Relaxed structures from a DFT study of the Cd vacancy at the Cd core of the 30° Shockley partial in CdTe (F-43m)

They can include metastable forms and reference structures, such as a clean host or a free molecule. Learned potentials proposed many of the starting structures, and made any amorphous part.

The defect in the dipole's cell (Cd287Te288, charge -2), relaxed in r2SCAN:
575
Lattice="24.8616 -22.7179 1.0841 23.4425 22.7179 -1.3517 0 0 18.5481" pbc="T T T"
Cd 33.186 11.859 -0.66
Cd 17.085 11.781 -0.56
Te 17.115 14.631 -0.566
Te 27.892 7.086 -0.451
Cd 30.555 8.052 -0.521
Te 22.475 10.851 -0.492
Te 30.521 10.88 -0.546
Cd 25.151 11.809 -0.489
Te 25.165 14.646 -0.468
Cd 19.795 15.607 -0.489
Cd 27.842 15.615 -0.504
Cd 27.971 4.253 -0.355
Cd 22.489 8.008 -0.45
Te 19.847 18.443 -0.43
Te 27.888 18.448 -0.423
Cd 22.535 19.393 -0.382
Te 30.904 -0.504 -0.129
Cd 17.45 0.373 -0.057
Cd 25.53 0.468 -0.139
Cd 33.536 0.51 -0.135
Te 20.359 -4.253 0.127
Cd 23.019 -3.312 0.058
Cd 31.115 -3.345 0.098
Te 36.656 -4.173 0.191
Te 17.766 -8.043 0.349
Cd 36.615 -7.042 0.305
Cd 15.043 -3.252 0.345
Cd 12.417 -7.085 0.618
Cd 39.37 -3.163 0.558
Te 9.737 -8.041 0.735
Te 12.398 -4.287 0.692
Te 39.637 -0.35 0.655
Cd 44.837 0.407 0.723
Cd 7.126 -3.283 0.85
Te 47.54 -0.486 0.841
Te 7.225 -0.449 0.965
Cd 4.583 0.5 1.083
Cd 40.041 4.37 1.214
Te 4.87 3.335 1.326
Cd 7.588 4.255 1.335
Te 7.657 7.11 1.439
Te 39.924 7.181 1.431
Cd 10.372 7.989 1.549
Cd 37.326 0.68 1.626
Te 13.12 3.18 1.614
Cd 34.562 8.108 1.628
Te 34.535 10.925 1.649
Cd 13.073 11.812 1.631
Te 37.31 3.475 1.679
Te 15.764 7.038 1.73
Cd 15.778 4.172 1.78
Te 31.91 7.11 1.794
Cd 18.442 7.986 1.816
Te 18.442 10.839 1.765
Te 26.503 10.866 1.829
Cd 21.12 11.797 1.821
Cd 29.176 11.831 1.776
Te 21.143 14.64 1.828
Te 29.177 14.661 1.807
Te 21.271 3.302 1.934
Cd 31.96 4.283 1.879
Te 23.862 7.081 1.876
Cd 26.533 8.03 1.864
Cd 23.824 15.596 1.853
Te 23.881 18.434 1.927
Cd 26.562 19.408 1.901
Cd 13.596 0.308 1.991
Te 29.321 3.293 1.972
Cd 23.938 4.242 1.97
Te 26.887 -0.487 2.189
Te 34.881 -0.486 2.218
Cd 21.515 0.473 2.172
Cd 29.543 0.466 2.168
Te 18.878 -0.487 2.257
Cd 24.357 -18.465 2.434
Te 24.387 -4.255 2.381
Te 32.504 -4.262 2.432
Cd 27.058 -3.323 2.368
Te 21.711 -19.458 2.496
Te 24.473 -15.617 2.533
Cd 27.15 -14.665 2.502
Te 27.179 -11.816 2.525
Cd 29.865 -10.885 2.537
Te 21.785 -8.029 2.544
Te 29.857 -8.034 2.49
Cd 24.456 -7.092 2.484
Cd 32.549 -7.12 2.539
Cd 19.009 -3.312 2.452
Cd 35.201 -3.348 2.457
Cd 19.166 -14.627 2.628
Te 35.25 -11.861 2.615
Cd 21.82 -10.862 2.572
Te 37.949 -8.038 2.64
Te 16.372 -4.291 2.63
Te 19.146 -11.799 2.677
Cd 16.421 -7.104 2.676
Cd 40.644 -7.098 2.822
Cd 13.777 -10.865 2.855
Te 13.753 -8.05 2.919
Te 40.687 -4.248 2.872
Cd 11.12 -3.284 3.038
Cd 43.4 -3.317 2.986
Cd 40.92 0.49 3.038
Cd 8.409 -7.082 3.062
Te 8.435 -4.261 3.149
Te 43.573 -0.482 3.169
Te 11.185 -0.477 3.324
Cd 8.572 0.534 3.265
Te 3.243 -0.468 3.391
Cd 0.579 0.483 3.424
Te 41.167 3.299 3.607
Te 8.948 3.345 3.662
Cd 38.591 8.105 3.755
Cd 11.716 4.181 3.861
Te 11.703 7.049 3.892
Cd 35.897 4.395 3.95
Te 35.902 7.203 3.953
Cd 14.399 7.964 4.043
Te 14.408 10.836 3.965
Cd 33.188 11.861 3.977
Te 17.215 3.281 4.143
Te 19.819 7.071 4.148
Cd 30.554 8.055 4.112
Te 22.476 10.858 4.144
Te 30.521 10.884 4.091
Cd 17.089 11.788 4.076
Cd 25.153 11.811 4.148
Te 17.116 14.642 4.064
Cd 27.843 15.617 4.132
Te 33.302 3.326 4.212
Cd 19.884 4.225 4.242
Te 27.892 7.088 4.185
Cd 22.495 8.015 4.19
Te 25.166 14.648 4.169
Cd 19.808 15.581 4.152
Te 19.865 18.424 4.225
Te 27.887 18.45 4.21
Te 25.311 3.3 4.3
Cd 27.968 4.254 4.281
Cd 22.557 19.384 4.256
Te 14.905 -0.506 4.502
Te 22.88 -0.48 4.5
Te 30.88 -0.505 4.512
Cd 25.533 0.47 4.496
Cd 33.499 0.517 4.51
Cd 17.526 0.47 4.579
Cd 28.394 -18.447 4.732
Te 28.427 -4.261 4.698
Cd 23.027 -3.312 4.695
Cd 31.112 -3.345 4.733
Te 25.705 -19.4 4.75
Cd 20.408 -18.489 4.806
Te 28.491 -15.599 4.819
Cd 23.133 -14.668 4.849
Cd 31.188 -14.672 4.847
Cd 25.828 -10.88 4.841
Te 25.809 -8.036 4.805
Cd 28.489 -7.106 4.8
Te 20.372 -4.262 4.77
Te 36.626 -4.196 4.824
Te 20.465 -15.636 4.933
Te 23.151 -11.825 4.887
Te 31.217 -11.817 4.859
Cd 33.918 -10.909 4.935
Te 33.922 -8.042 4.869
Cd 20.433 -7.09 4.866
Cd 36.609 -7.073 4.943
Cd 15.027 -3.287 4.947
Cd 17.802 -10.868 5.003
Te 17.77 -8.047 4.991
Te 15.12 -11.793 5.168
Cd 39.349 -3.347 5.201
Cd 12.42 -7.094 5.255
Te 9.736 -8.038 5.374
Te 12.394 -4.286 5.352
Cd 7.128 -3.288 5.478
Te 39.614 -0.479 5.479
Te 47.565 -0.491 5.481
Cd 44.901 0.468 5.502
Te 7.239 -0.452 5.588
Cd 4.594 0.501 5.712
Cd 12.487 0.301 5.824
Cd 39.97 4.347 5.938
Te 4.877 3.334 5.962
Cd 7.602 4.247 5.994
Te 7.66 7.103 6.086
Te 39.927 7.162 6.058
Cd 37.262 0.744 6.2
Te 13.034 3.168 6.18
Cd 10.381 7.964 6.232
Te 37.255 3.504 6.291
Cd 34.548 8.117 6.279
Te 34.533 10.932 6.291
Cd 13.067 11.804 6.271
Cd 15.744 4.076 6.437
Te 15.74 6.973 6.369
Te 31.901 7.114 6.435
Te 18.432 10.818 6.398
Cd 29.174 11.83 6.414
Te 29.172 14.659 6.445
Cd 31.952 4.29 6.518
Te 23.865 7.082 6.513
Cd 18.409 7.958 6.455
Cd 26.535 8.031 6.502
Te 26.502 10.866 6.467
Cd 21.111 11.779 6.462
Te 21.142 14.626 6.474
Cd 23.824 15.588 6.492
Cd 26.567 19.402 6.542
Te 21.279 3.3 6.577
Te 29.317 3.295 6.611
Cd 23.943 4.243 6.61
Te 23.883 18.428 6.572
Te 26.878 -0.489 6.83
Te 34.881 -0.499 6.841
Cd 21.526 0.47 6.807
Cd 29.532 0.467 6.816
Te 18.888 -0.481 6.889
Te 24.385 -4.258 7.021
Cd 27.056 -3.325 7.007
Te 21.701 -19.421 7.148
Cd 24.379 -18.456 7.073
Cd 27.147 -14.663 7.136
Te 29.854 -8.034 7.125
Cd 24.454 -7.095 7.121
Te 32.501 -4.262 7.068
Cd 35.201 -3.368 7.113
Cd 18.994 -3.311 7.073
Te 24.465 -15.612 7.166
Te 27.175 -11.816 7.16
Cd 21.818 -10.868 7.209
Cd 29.861 -10.885 7.171
Te 21.783 -8.035 7.185
Cd 32.545 -7.121 7.174
Cd 19.175 -14.644 7.256
Te 35.249 -11.878 7.265
Te 19.145 -11.816 7.312
Te 37.944 -8.046 7.282
Cd 16.421 -7.089 7.308
Te 16.359 -4.28 7.261
Cd 13.775 -10.858 7.497
Cd 40.645 -7.136 7.471
Te 40.69 -4.279 7.532
Te 13.755 -8.044 7.56
Cd 43.405 -3.354 7.638
Cd 8.404 -7.083 7.703
Cd 11.079 -3.224 7.669
Te 8.419 -4.265 7.789
Te 43.596 -0.51 7.842
Cd 40.98 0.515 7.824
Cd 8.635 0.424 7.905
Te 3.258 -0.473 8.023
Cd 0.6 0.481 8.073
Te 11.229 -0.49 8.154
Te 8.927 3.28 8.311
Te 41.175 3.317 8.272
Cd 38.599 8.095 8.392
Cd 11.699 4.034 8.52
Te 11.71 6.95 8.545
Cd 35.881 4.393 8.631
Te 35.906 7.197 8.589
Te 14.401 10.817 8.598
Cd 33.184 11.862 8.619
Cd 14.379 7.946 8.667
Te 30.518 10.883 8.73
Cd 17.086 11.765 8.712
Te 17.117 14.619 8.707
Te 17.202 3.228 8.787
Te 33.293 3.316 8.846
Te 19.813 7.06 8.779
Te 27.889 7.086 8.825
Cd 22.488 8.008 8.825
Cd 30.55 8.055 8.758
Te 22.472 10.852 8.784
Cd 25.15 11.809 8.786
Te 25.162 14.646 8.811
Cd 19.805 15.573 8.797
Cd 27.84 15.616 8.77
Te 25.312 3.297 8.941
Cd 19.854 4.209 8.87
Cd 27.969 4.253 8.924
Te 19.861 18.417 8.88
Te 27.884 18.448 8.855
Cd 22.553 19.379 8.9
Te 14.865 -0.56 8.966
Te 22.875 -0.481 9.144
Te 30.888 -0.507 9.147
Cd 25.528 0.467 9.14
Cd 17.45 0.372 9.218
Cd 33.511 0.509 9.155
Te 28.425 -4.264 9.335
Cd 23.018 -3.315 9.332
Te 25.701 -19.402 9.392
Cd 28.394 -18.45 9.366
Te 25.808 -8.037 9.442
Cd 28.488 -7.109 9.439
Te 20.359 -4.257 9.401
Cd 31.108 -3.349 9.373
Cd 20.42 -18.455 9.484
Te 28.482 -15.601 9.454
Cd 23.144 -14.666 9.494
Cd 31.176 -14.669 9.48
Te 23.152 -11.824 9.525
Te 31.211 -11.815 9.494
Cd 25.829 -10.88 9.48
Te 33.916 -8.036 9.506
Cd 20.427 -7.086 9.505
Te 36.622 -4.207 9.471
Te 20.466 -15.617 9.579
Cd 17.803 -10.873 9.638
Cd 33.909 -10.899 9.567
Te 17.766 -8.05 9.624
Cd 36.607 -7.084 9.591
Cd 15.043 -3.253 9.621
Te 15.122 -11.804 9.801
Cd 12.416 -7.085 9.896
Cd 39.346 -3.37 9.868
Te 9.735 -8.039 10.011
Te 12.398 -4.287 9.967
Cd 7.123 -3.284 10.125
Te 39.619 -0.508 10.143
Te 47.577 -0.495 10.121
Te 7.22 -0.45 10.239
Cd 44.916 0.462 10.2
Cd 4.578 0.498 10.362
Te 4.863 3.333 10.603
Cd 7.583 4.25 10.611
Cd 39.974 4.344 10.646
Te 7.652 7.105 10.714
Te 39.929 7.158 10.699
Cd 10.369 7.979 10.823
Cd 37.276 0.726 10.878
Te 13.119 3.178 10.888
Te 37.259 3.49 10.939
Cd 34.553 8.111 10.922
Te 34.534 10.926 10.928
Cd 13.069 11.793 10.908
Te 15.763 7.035 11.004
Te 18.44 10.837 11.042
Cd 15.777 4.169 11.054
Te 31.906 7.108 11.071
Cd 18.441 7.983 11.091
Cd 26.53 8.03 11.141
Te 26.501 10.866 11.104
Cd 21.118 11.794 11.101
Cd 29.173 11.832 11.053
Te 21.139 14.637 11.123
Te 29.175 14.662 11.082
Cd 23.821 15.596 11.133
Te 21.269 3.3 11.208
Te 29.322 3.291 11.249
Cd 23.936 4.24 11.246
Cd 31.96 4.283 11.167
Te 23.859 7.08 11.15
Te 23.876 18.433 11.218
Cd 26.557 19.406 11.182
Cd 13.593 0.306 11.262
Cd 21.514 0.471 11.448
Te 18.877 -0.49 11.532
Te 26.889 -0.489 11.467
Te 34.882 -0.51 11.482
Cd 29.545 0.464 11.458
Cd 27.056 -3.326 11.645
Cd 24.379 -18.458 11.724
Te 24.385 -4.259 11.655
Te 32.492 -4.268 11.706
Cd 19.008 -3.316 11.727
Te 21.701 -19.422 11.803
Te 24.464 -15.613 11.81
Cd 27.147 -14.666 11.778
Te 27.173 -11.819 11.799
Cd 21.817 -10.87 11.849
Cd 29.86 -10.889 11.812
Te 21.782 -8.036 11.819
Te 29.85 -8.038 11.764
Cd 24.454 -7.096 11.758
Cd 32.541 -7.127 11.819
Cd 35.194 -3.38 11.767
Cd 19.177 -14.646 11.92
Te 35.244 -11.871 11.89
Te 37.944 -8.06 11.922
Te 16.371 -4.296 11.904
Te 19.144 -11.818 11.95
Cd 16.421 -7.109 11.951
Cd 13.78 -10.873 12.138
Cd 40.647 -7.149 12.116
Te 13.754 -8.057 12.194
Te 40.694 -4.305 12.176
Cd 8.407 -7.081 12.338
Cd 11.118 -3.285 12.313
Cd 43.397 -3.328 12.294
Te 8.434 -4.261 12.424
Te 43.597 -0.499 12.509
Cd 8.57 0.532 12.539
Te 11.183 -0.478 12.597
Cd 40.938 0.459 12.572
Te 3.241 -0.469 12.672
Cd 0.578 0.482 12.735
Te 8.947 3.343 12.935
Te 41.167 3.289 12.948
Cd 11.715 4.177 13.136
Cd 38.609 8.075 13.05
Te 11.701 7.045 13.167
Te 35.91 7.19 13.227
Te 14.406 10.83 13.244
Cd 35.907 4.384 13.303
Cd 14.398 7.96 13.318
Cd 33.186 11.859 13.257
Te 17.214 3.279 13.417
Te 19.817 7.07 13.424
Cd 30.554 8.053 13.394
Te 22.475 10.855 13.422
Te 30.52 10.882 13.365
Cd 17.088 11.782 13.359
Cd 25.152 11.811 13.424
Te 17.112 14.63 13.364
Te 25.165 14.647 13.446
Cd 19.793 15.6 13.442
Cd 27.841 15.617 13.407
Te 33.309 3.311 13.485
Cd 19.882 4.223 13.516
Te 27.892 7.085 13.46
Cd 22.493 8.014 13.465
Te 19.842 18.435 13.541
Te 27.887 18.449 13.487
Cd 22.528 19.39 13.541
Te 25.312 3.298 13.575
Cd 27.971 4.252 13.561
Te 14.904 -0.51 13.773
Te 22.881 -0.481 13.775
Te 30.904 -0.503 13.788
Cd 25.533 0.468 13.773
Cd 33.537 0.504 13.815
Cd 17.524 0.468 13.853
Te 25.694 -19.4 14.043
Cd 28.386 -18.451 14.011
Te 20.371 -4.266 14.044
Te 28.427 -4.262 13.973
Cd 23.027 -3.314 13.97
Cd 31.112 -3.344 14.016
Te 28.485 -15.603 14.093
Cd 23.131 -14.671 14.139
Cd 31.183 -14.678 14.121
Te 31.21 -11.824 14.133
Cd 25.826 -10.881 14.119
Te 33.911 -8.057 14.144
Te 25.808 -8.037 14.08
Cd 20.432 -7.094 14.142
Cd 28.487 -7.107 14.078
Te 36.604 -4.232 14.107
Cd 20.408 -18.497 14.166
Te 20.464 -15.641 14.227
Te 23.15 -11.827 14.164
Cd 33.912 -10.921 14.211
Cd 36.598 -7.096 14.229
Cd 15.026 -3.289 14.221
Cd 17.801 -10.877 14.278
Te 17.77 -8.055 14.264
Te 15.125 -11.818 14.442
Cd 12.419 -7.096 14.528
Cd 39.308 -3.298 14.464
Te 9.735 -8.04 14.648
Te 12.394 -4.288 14.625
Cd 7.127 -3.287 14.753
Te 47.538 -0.488 14.769
Te 39.709 -0.559 14.876
Te 7.239 -0.452 14.863
Cd 44.846 0.41 14.982
Cd 4.594 0.5 14.993
Cd 12.488 0.299 15.096
Te 4.878 3.333 15.236
Cd 7.602 4.246 15.268
Te 39.937 7.122 15.345
Cd 40.055 4.286 15.415
Te 7.66 7.102 15.359
Cd 37.392 0.696 15.48
Te 13.034 3.167 15.454
Cd 10.38 7.963 15.507
Cd 13.066 11.809 15.549
Te 37.292 3.471 15.58
Te 15.739 6.972 15.646
Cd 34.563 8.103 15.563
Te 34.536 10.921 15.564
Cd 15.744 4.076 15.712
Te 31.91 7.107 15.707
Cd 18.408 7.957 15.732
Te 18.432 10.816 15.68
Te 26.503 10.865 15.74
Cd 21.109 11.784 15.738
Cd 29.174 11.829 15.689
Te 29.173 14.658 15.718
Cd 31.967 4.281 15.798
Te 23.864 7.081 15.787
Cd 26.535 8.03 15.777
Te 21.14 14.628 15.752
Cd 23.819 15.595 15.767
Te 23.879 18.43 15.846
Cd 26.561 19.402 15.816
Te 21.278 3.3 15.85
Te 29.326 3.292 15.885
Cd 23.943 4.242 15.883
Te 26.887 -0.487 16.103
Te 34.939 -0.48 16.122
Cd 21.524 0.469 16.08
Cd 29.545 0.464 16.09
Te 18.887 -0.482 16.163
Te 24.387 -4.256 16.296
Te 32.506 -4.258 16.343
Cd 18.994 -3.312 16.346
Cd 27.058 -3.324 16.283
Cd 24.342 -18.464 16.37
Te 24.469 -15.616 16.446
Cd 27.146 -14.664 16.413
Te 27.177 -11.816 16.435
Cd 29.862 -10.883 16.447
Te 29.856 -8.033 16.4
Cd 24.454 -7.093 16.396
Cd 35.207 -3.345 16.4
Te 21.689 -19.436 16.484
Te 35.249 -11.881 16.541
Cd 21.818 -10.868 16.487
Te 21.784 -8.033 16.46
Cd 32.547 -7.115 16.45
Te 16.359 -4.282 16.534
Cd 19.166 -14.644 16.556
Te 19.145 -11.814 16.588
Te 37.949 -8.047 16.561
Cd 16.42 -7.091 16.58
Cd 13.778 -10.864 16.767
Te 13.755 -8.049 16.831
Cd 40.639 -7.077 16.758
Te 40.684 -4.256 16.805
Cd 11.079 -3.224 16.942
Cd 43.381 -3.154 16.916
Cd 8.404 -7.083 16.977
Te 8.42 -4.266 17.062
Te 43.246 -0.375 17.115
Cd 8.638 0.425 17.179
Te 3.257 -0.474 17.3
Te 11.23 -0.49 17.427
Cd 0.592 0.467 17.353
Te 41.213 3.076 17.61
Te 8.93 3.281 17.584
Cd 38.608 8.095 17.659
Cd 11.701 4.036 17.794
Te 11.711 6.952 17.82
Cd 35.929 4.35 17.923
Te 35.92 7.17 17.862
Cd 14.38 7.951 17.942
Te 14.403 10.822 17.874
Te 17.203 3.229 18.062
Te 33.311 3.319 18.123
Cd 19.855 4.209 18.145
Te 19.814 7.059 18.055
Te 14.865 -0.559 18.241
Te 25.313 3.299 18.213
Te 22.876 -0.479 18.416
Cd 28.391 -18.45 18.64
Te 28.43 -4.261 18.61
Te 25.708 -19.409 18.666
Te 28.487 -15.6 18.728
Te 25.813 -8.033 18.716
Cd 28.493 -7.105 18.713
Cd 20.283 -18.449 18.794
Cd 23.145 -14.661 18.771
Cd 31.179 -14.665 18.753
Te 23.158 -11.817 18.8
Te 31.217 -11.81 18.768
Cd 25.833 -10.875 18.755
Cd 33.915 -10.886 18.839
Te 33.928 -8.024 18.778
Cd 20.428 -7.082 18.778
Te 20.476 -15.606 18.862
Cd 17.801 -10.867 18.911
Te 15.122 -11.8 19.072
